{"formula": "(100)-oriented CuRh8 surface", "sg": "I4/mmm, tetragonal", "case": "film thickness 8.0 Å", "xc": "r2SCAN", "average nearest-neighbour interatomic distance [Å]": 2.559, "separation of the film's two opposite outermost atomic planes [Å]": 6.496, "min. internuclear distance [Å]": 2.531}
{"formula": "TaZr2C2N", "sg": "P3m1, trigonal", "xc": "r2SCAN+SOC", "cell volume per atom [Å^3/atom]": 12.1}
{"formula": "SnSi11", "sg": "C222, orthorhombic", "case": "neutral fluorine interstitial, 24-atom cell, Sn-rich growth conditions", "xc": "PBEsol", "E_form [eV]": -1.82}
{"formula": "(110)-oriented NiV surface", "sg": "P4/mmm, tetragonal", "case": "film thickness 5.3 Å", "xc": "r2SCAN", "surface energy per unit area [J/m²]": 2.84}
{"formula": "titanium monosilicide (TiSi)", "sg": "Cmmm, orthorhombic", "case": "(010) facet, film thickness 12.4 Å", "xc": "LDA", "vacuum work function [eV]": 3.82}
{"formula": "Mn3Cr3O8", "sg": "C2/m, monoclinic", "case": "neutral missing chromium atom (site 2 of 2), 28-atom simulation cell", "xc": "r2SCAN", "remark": "not the ground state", "mean radial shift ⟨Δr⟩ of the defect's first neighbours (negative if inward) [Å]": 0.193, "maximum atomic displacement in the host lattice [Å]": 0.295}
{"formula": "(110)-oriented Rh8Ti surface", "sg": "I4/mmm, tetragonal", "case": "film thickness 17.1 Å", "xc": "N12", "D(E) averaged from about 0.2 eV below to about 0.2 eV above EF [states/eV per atom]": 1.415}
{"formula": "GaInPd9Ta", "sg": "I4/mmm, tetragonal", "xc": "HSE03", "remark": "doubtful: it includes the strain energy of another functional's geometry", "ΔH_mix relative to TaPd9Ga2 (I4/mmm) and TaPd9In2 (I4/mmm) [meV/atom]": 3.365}
{"formula": "Zn8Pd", "sg": "I4/mmm, tetragonal", "case": "lithium substituting for zinc (next to 2 Pd and 10 Zn), 1 out of 24", "xc": "PBEsol", "D(E) averaged from about 0.4 eV below to about 0.4 eV above EF [states/eV per atom]": 0.248}
{"formula": "CaMn2NAs", "sg": "Cmcm", "case": "neutral As-on-N antisite, 30-atom cell", "xc": "PBEsol", "calculated HOMO-LUMO gap [eV]": 0.015}
{"formula": "PtTiS3Se", "sg": "P3m1, trigonal", "case": "antimony substituting for sulfur (site 3 of 3), 1 out of 12", "xc": "rVV10", "D(E) averaged from about 0.4 eV below to about 0.4 eV above EF [states/eV per atom]": 0.329}
{"formula": "(110)-oriented CoFeTaTi surface", "sg": "F-43m, cubic", "case": "film thickness 4.2 Å", "xc": "r2SCAN", "remark": "doubtful", "average nearest-neighbour interatomic distance [Å]": 2.404, "separation of the film's two opposite outermost atomic planes [Å]": 2.196, "min. internuclear distance [Å]": 2.380}
{"formula": "Bi2Sb2SeSTe4", "case": "2D slab", "xc": "r2SCAN", "alloy formation energy referenced to the corresponding BiSbSeTe2 and BiSbSTe2 sheets [meV/atom]": 1.942}
{"formula": "CoCu3Al5", "sg": "C2", "case": "Pb substituting for Al (next to 4 Cu), 1 in 20", "xc": "PBEsol", "D(E) averaged from about 0.4 eV below to about 0.4 eV above EF [states/eV per atom]": 0.571, "spin polarization ratio near the Fermi energy [%]": -32.01, "largest on-site spin moment [Bohr magnetons]": 0.984}
{"formula": "RbFeO6I", "sg": "P312", "case": "(11-20) surface, 7.5 Å film", "xc": "r2SCAN+rVV10", "remark": "doubtful: it includes the strain energy of another functional's geometry", "surface energy per unit area [J/m²]": 0.82}
{"formula": "Y2ZnAl", "sg": "P4/mmm", "case": "neutral H interstitial, 32-atom cell, from the pure elements", "xc": "r2SCAN", "E_form [eV]": -0.30}
{"formula": "Sc4P3S", "sg": "Cmmm, orthorhombic", "xc": "PBEsol", "formation enthalpy [eV atom⁻¹]": -1.73}
{"formula": "(100)-oriented MnK2I5 surface", "sg": "I4mm, tetragonal", "case": "film thickness 8.3 Å", "xc": "vdW-DF", "conduction band minimum below the vacuum level [eV]": 5.31}
{"formula": "Sn4AgPt3La2", "sg": "P-4m2, tetragonal", "case": "neutral missing tin atom (site 1 of 3), 30-atom simulation cell", "xc": "PBEsol", "D(E) averaged from about 0.4 eV below to about 0.4 eV above EF [states/eV per atom]": 0.522}
{"formula": "AuPdSc2", "sg": "P4/mmm, tetragonal", "case": "neutral missing palladium atom, 32-atom simulation cell", "xc": "SOGGA11", "D(E) averaged from about 0.4 eV below to about 0.4 eV above EF [states/eV per atom]": 0.746}
{"formula": "(0001)-oriented Pb3Ba surface", "sg": "R-3m, rhombohedral", "case": "film thickness 22.9 Å", "xc": "PET-OMAD-S (machine-learned potential)", "surface energy per unit area [J/m²]": 0.31}
{"formula": "(10-10)-oriented In3CoSc3Ge2 surface", "sg": "P-62m, hexagonal", "case": "film thickness 18.2 Å", "xc": "HSE06", "D(E) averaged from about 0.2 eV below to about 0.2 eV above EF [states/eV per atom]": 0.277}
{"formula": "Co2PbF6", "sg": "P-31m, trigonal", "case": "neutral lead self-interstitial, 27-atom simulation cell", "xc": "MVS", "net spin magnetization integrated over the cell [Bohr magnetons]": 18, "largest on-site spin moment [Bohr magnetons]": 2.767}
{"formula": "AlNi8", "sg": "I4/mmm, tetragonal", "xc": "optPBE-vdW", "remark": "doubtful: it includes the strain energy of another functional's geometry", "formation enthalpy [eV atom⁻¹]": -0.16}